{"compound": "TaW2S4Se2", "space_group": "P3m1, No. 156", "system": "(0001) biaxial strain, ε = +2.25%", "method": "HSE06+D3(BJ)", "density of states within about 0.2 eV of the Fermi energy [states/eV per atom]": 0.173}
{"compound": "Nb5WCo4", "space_group": "P4/mmm, No. 123", "system": "uniaxial strain ε = +1.5% along [001]", "method": "DFT (r2SCAN)", "density of states within about 0.2 eV of the Fermi energy [states/eV per atom]": 1.113, "elastic strain energy [meV per atom]": 2.771, "uniaxial tensile stress (negative in compression) [GPa]": 3.633}
{"compound": "MnTiZr6", "space_group": "P-6m2, No. 187", "method": "DFT (PBEsol)", "density of states within about 0.2 eV of the Fermi energy [states/eV per atom]": 1.127, "degree of spin polarisation around EF [%]": 20.81, "largest local magnetic moment (spin contribution) [μB]": 3.398}
{"compound": "WPt5Pd2", "space_group": "Fmmm, No. 69", "method": "DFT (PBEsol)", "density of states within about 0.2 eV of the Fermi energy [states/eV per atom]": 0.869}
{"compound": "Zr2Ti2C3", "space_group": "C2/m, No. 12", "system": "+1.5% shear, axes [001] and [010]", "method": "SCAN+rVV10", "density of states within about 0.2 eV of the Fermi energy [states/eV per atom]": 0.386}
{"compound": "BaMg2LaFe", "space_group": "P4/mmm, No. 123", "method": "DFT (PBEsol)", "density of states within about 0.2 eV of the Fermi energy [states/eV per atom]": 0.926}
{"compound": "orthorhombic NiGe", "space_group": "Pnma", "system": "+2% biaxial strain in the (001) plane", "method": "LDA (VWN)", "density of states within about 0.2 eV of the Fermi energy [states/eV per atom]": 0.287}
{"compound": "Pt2In", "space_group": "P6_3/mmc, No. 194", "system": "(0001) biaxial strain, ε = +1%", "method": "LDA (VWN)", "density of states within about 0.2 eV of the Fermi energy [states/eV per atom]": 0.346}